Simulation summary

[r2SCAN+rVV10] Ru(C5H5)2 adsorbed on the clean Co(0001) surface, coverage 1.19 per nm², intact (remark: at best metastable, as a reacted form is lower in r2SCAN+rVV10): shortest bond from adsorbate C to surface Co = 2.67 Å
[rev-vdW-DF2] CH2CHCCH/CoAl(110) with mixed Al/Co termination: shortest C–Co bond length between adsorbate and surface = 1.94 Å, shortest C–Al bond length between adsorbate and surface = 2.15 Å, shortest H–Co bond length between adsorbate and surface = 1.78 Å, maximum C–H bond distance in the adsorbate = 1.16 Å, length of the longest C-C bond within the adsorbed species = 1.45 Å
[rev-vdW-DF2] CHCHC adsorbed on Co/Si-terminated CoSi(100): shortest C–Co bond length between adsorbate and surface = 1.94 Å, shortest C–Si bond length between adsorbate and surface = 1.88 Å, length of the longest C-C bond within the adsorbed species = 1.45 Å, maximum C–H bond distance in the adsorbate = 1.10 Å
[rev-vdW-DF2] adsorbate cyclo[CH2CH2CHCHCH] on a CoSi2(110) slab with Co and Si both in the terminating layer: shortest C–Co bond length between adsorbate and surface = 2.17 Å, shortest C–Si bond length between adsorbate and surface = 1.94 Å, length of the longest C-C bond within the adsorbed species = 1.55 Å